compound	space group	functional	remark	top zone-centre optical mode [1/cm]
Co2PtSiO4	Fmm2	PET-OMat-S (machine-learned potential)	without LO-TO splitting	885
Sc2Y2GaN5	R-3m	PET-OMat-S (machine-learned potential)	without LO-TO splitting	605